r²SCAN+rVV10 run on BaFe₂C₄N₄ (P1) finished: formation energy = 0.0 eV/atom
r²SCAN run on TlZnCl₄ (thallium zinc chloride) (P3̄) finished: formation energy = -1.2 eV/atom
r²SCAN run on Sc-Ta-Fe compound ScTaFe₄ (F4̄3m) finished: formation energy = -0.1 eV/atom
r²SCAN+U run on MnAlVO₄ (manganese aluminum vanadium oxide) (Imma) finished: formation energy = -2.7 eV/atom
r²SCAN+U run on Na3Fe(PO4)2 (C2/c) finished: formation energy = -2.4 eV/atom
r²SCAN run on NaLiCu₂O₄ (sodium lithium copper oxide) (Cm) finished: formation energy = -1.2 eV/atom
r²SCAN+U+rVV10 run on CsMnF₄ (cesium manganese fluoride) (Pbam) finished: formation energy = -3.0 eV/atom
r²SCAN+rVV10 run on SiS2-type BeI₂ finished: formation energy = -0.6 eV/atom [expt.: BeI2 (phase not stated): formation enthalpy = -192.6 kJ/mol]
r²SCAN run on LiMnF₄ (lithium manganese fluoride) (C2/m) finished: formation energy = -3.0 eV/atom
r²SCAN run on LiYb2ZnSnSb (P3m1), no spin finished: formation energy = -0.8 eV/atom
r²SCAN run on Co₂NiB₃ (cobalt nickel boride) (P2₁/m) finished: formation energy = -0.3 eV/atom
r²SCAN run on Cu₂ZnO₄ (copper zinc oxide) (I4₁/amd), nonmagnetic calculation finished: formation energy = -0.9 eV/atom
r²SCAN run on RbO₃ (rubidium oxide) (P2₁) finished: formation energy = -0.7 eV/atom
r²SCAN run on SrPd₃P (strontium palladium phosphide) (P4/nmm) finished: formation energy = -0.8 eV/atom
r²SCAN+D4 run on NbBr₄ (niobium bromide) (C2/m) finished: formation energy = -1.1 eV/atom
r²SCAN run on La-Mg-Ag compound La₂MgAg₂ (P4/mbm) finished: formation energy = -0.3 eV/atom
r²SCAN run on cubic double perovskite WMgPb₂O₆ finished: formation energy = -2.1 eV/atom
r²SCAN+rVV10 run on Cs2Ra2V3F12 (R-3) finished: formation energy = -3.4 eV/atom
r²SCAN run on Gd₂CuO₄ (gadolinium copper oxide) (I4/mmm) finished: formation energy = -2.9 eV/atom
GGA-PBE run on LiAsF₆ (Fm3̄m) finished: formation energy = -2.4 eV/atom
r²SCAN run on Ni₃Pd₄H₂ (nickel palladium hydride) (I4̄m2) finished: formation energy = 0.0 eV/atom
r²SCAN run on Li-Gd-Os compound LiGd₂Os (Fm3̄m) finished: formation energy = -0.1 eV/atom
r²SCAN run on Pd₂B (palladium boride) (I4₁/amd) finished: formation energy = -0.1 eV/atom
r²SCAN run on Mg-Ni compound MgNi₈ (Cmmm) finished: formation energy = 0.0 eV/atom
PBE0 run on RbKF₄ (rubidium potassium fluoride) (P4/nbm) finished: formation energy = -1.8 eV/atom
r²SCAN run on AuP (gold phosphide) (Cmcm) finished: formation energy = -0.1 eV/atom
r²SCAN run on MnCrVO₄ (manganese chromium vanadium oxide) (Imma) finished: formation energy = -2.4 eV/atom
r²SCAN+rVV10 run on Be₃MnTe₄ (beryllium manganese telluride) (I4̄2m) finished: formation energy = -0.4 eV/atom
r²SCAN+U run on Sr2MnWO6 (P21/c) finished: formation energy = -2.8 eV/atom
GGA-PBE run on NaLa₂FeO₆ (sodium lanthanum iron oxide) (P2₁/c) finished: formation energy = -2.4 eV/atom
r²SCAN+U run on KBaCoF₆ (potassium barium cobalt fluoride) (R3̄m) finished: formation energy = -3.1 eV/atom
r²SCAN+U run on Cr₂VF₆ (chromium vanadium fluoride) (P2₁/c) finished: formation energy = -2.8 eV/atom